Simulation summary

With Stillinger-Weber (force field), we obtain for triclinic Cd₂Hg₄Se₅S in P1, #1 a polycrystalline shear modulus in the Voigt-Reuss-Hill approximation of 23.44 GPa, an isotropic Young's modulus in the Voigt–Reuss–Hill (VRH) scheme of 61.49 GPa, a highest phonon frequency at q = 0 for the cell used in the calculation of 334.8 1/cm, a mixing energy relative to CdHg₂Se₃ and CdHg₂S₃ in the Cc structure of 1.381 meV per atom, a Poisson's ratio (Voigt–Reuss–Hill average) of 0.312 and a longitudinal acoustic velocity (polycrystalline average) of 3.419 km/s. With EAM (force field), we obtain for Ti2CoPd in Cmmm a polycrystalline shear modulus in the Voigt-Reuss-Hill approximation of 36.65 GPa, an isotropic Young's modulus in the Voigt–Reuss–Hill (VRH) scheme of 100.9 GPa, a single-crystal elastic constant C11 of 177.3 GPa, a single-crystal elastic constant C12 of 91.58 GPa, a single-crystal elastic constant C13 of 134.7 GPa and a single-crystal elastic constant C33 of 156.5 GPa. Calculations on Mn3Co2 in C2/c with PET-OMat-S (machine-learned potential) yield a polycrystalline shear modulus in the Voigt-Reuss-Hill approximation of 122.9 GPa, an isotropic Young's modulus in the Voigt–Reuss–Hill (VRH) scheme of 286.1 GPa, a Poisson's ratio (Voigt–Reuss–Hill average) of 0.164, a longitudinal acoustic velocity (polycrystalline average) of 5.854 km/s, a speed of sound (shear waves, polycrystal) of 3.711 km/s and a θD from elastic constants of 554.5 K. Calculations on Pt5NiCu6 in Immm with PET-OMat-S (machine-learned potential) yield a polycrystalline shear modulus in the Voigt-Reuss-Hill approximation of 56.36 GPa, an isotropic Young's modulus in the Voigt–Reuss–Hill (VRH) scheme of 153.4 GPa, a Poisson's ratio (Voigt–Reuss–Hill average) of 0.361, a longitudinal acoustic velocity (polycrystalline average) of 4.218 km/s, a speed of sound (shear waves, polycrystal) of 1.966 km/s and a θD from elastic constants of 277.3 K. With PET-OMat-S+D3(BJ) (machine-learned potential), we obtain for orthorhombic BaLaCuS₃ in Cmcm, #63 a polycrystalline shear modulus in the Voigt-Reuss-Hill approximation of 23.11 GPa, an isotropic Young's modulus in the Voigt–Reuss–Hill (VRH) scheme of 60.38 GPa, a Poisson's ratio (Voigt–Reuss–Hill average) of 0.306, a longitudinal acoustic velocity (polycrystalline average) of 4.082 km/s, a speed of sound (shear waves, polycrystal) of 2.157 km/s and a θD from elastic constants of 247.9 K. Calculations on monoclinic Ga₂Al₂PSbAs₂ in Pm, #6 with PET-OMat-S (machine-learned potential) yield a polycrystalline shear modulus in the Voigt-Reuss-Hill approximation of 37.88 GPa, an isotropic Young's modulus in the Voigt–Reuss–Hill (VRH) scheme of 94.20 GPa, a highest phonon frequency at q = 0 for the cell used in the calculation of 393.7 1/cm, a mixing energy relative to Ga₂Al₂PAs₃ and Ga₂Al₂PSb₃ in the Pmm2 structure of 16.52 meV per atom, a Poisson's ratio (Voigt–Reuss–Hill average) of 0.244 and an empirically estimated Vickers hardness of 5.719 GPa. With PET-OMat-S (machine-learned potential), we obtain for trigonal YCu₂As₂ in P3̄m1, #164 a polycrystalline shear modulus in the Voigt-Reuss-Hill approximation of 31.65 GPa, an isotropic Young's modulus in the Voigt–Reuss–Hill (VRH) scheme of 84.88 GPa, a single-crystal elastic constant C11 of 145.8 GPa, a single-crystal elastic constant C12 of 60.30 GPa, a single-crystal elastic constant C13 of 62.34 GPa and a single-crystal elastic constant C33 of 138.0 GPa. With PET-OMat-S (machine-learned potential), we obtain for monoclinic Sc₄Ni₄Ga₃Si in P2/m, #10 a polycrystalline shear modulus in the Voigt-Reuss-Hill approximation of 64.05 GPa, an isotropic Young's modulus in the Voigt–Reuss–Hill (VRH) scheme of 161.4 GPa, a highest phonon frequency at q = 0 for the cell used in the calculation of 359.3 1/cm, a mixing energy relative to ScNiGa and ScNiSi in the Imma structure of 0.961 meV per atom, a Poisson's ratio (Voigt–Reuss–Hill average) of 0.260 and a longitudinal acoustic velocity (polycrystalline average) of 5.748 km/s. Calculations on monoclinic CsSbF₄ in C2, #5 with PBEsol yield a polycrystalline shear modulus in the Voigt-Reuss-Hill approximation of 4.95 GPa, an isotropic Young's modulus in the Voigt–Reuss–Hill (VRH) scheme of 13.40 GPa, a Poisson's ratio (Voigt–Reuss–Hill average) of 0.354, a longitudinal acoustic velocity (polycrystalline average) of 2.281 km/s and a speed of sound (shear waves, polycrystal) of 1.085 km/s. With PET-OMAD-S (machine-learned potential), we obtain for tetragonal TaRu₂Ge in I4/mmm, #139 a polycrystalline shear modulus in the Voigt-Reuss-Hill approximation of 88.79 GPa, an isotropic Young's modulus in the Voigt–Reuss–Hill (VRH) scheme of 237.8 GPa, a single-crystal elastic constant C11 of 324.8 GPa, a single-crystal elastic constant C12 of 234.3 GPa, a single-crystal elastic constant C13 of 183.3 GPa and a single-crystal elastic constant C33 of 370.6 GPa. Calculations on rhombohedral RuCo₅Ni in R3m, #160 with PET-OMat-S (machine-learned potential) yield a polycrystalline shear modulus in the Voigt-Reuss-Hill approximation of 103.2 GPa, an isotropic Young's modulus in the Voigt–Reuss–Hill (VRH) scheme of 261.2 GPa, a single-crystal elastic constant C11 of 364.8 GPa, a single-crystal elastic constant C12 of 128.2 GPa, a single-crystal elastic constant C13 of 81.33 GPa and a single-crystal elastic constant C33 of 361.8 GPa. Calculations on Co5BSi2 in I4/mcm with SevenNet-l3i5 (machine-learned potential) (remark: doubtful: the cell is unstable against strain in DFT) yield a polycrystalline shear modulus in the Voigt-Reuss-Hill approximation of 84.60 GPa, an isotropic Young's modulus in the Voigt–Reuss–Hill (VRH) scheme of 225.9 GPa, a single-crystal elastic constant C11 of 372.6 GPa, a single-crystal elastic constant C12 of 159.4 GPa, a single-crystal elastic constant C13 of 149.9 GPa and a single-crystal elastic constant C33 of 388.7 GPa.